DFT results

Hf3Zr3Rh4Cu2 (I4/mmm) by DFT-LDA (remark: doubtful: it includes the strain energy of another functional's geometry) → energy of mixing ΔE_mix (reference states: Hf₃Rh₂Cu and Zr₃Rh₂Cu, both in space group P4/mmm) 0.916 meV atom⁻¹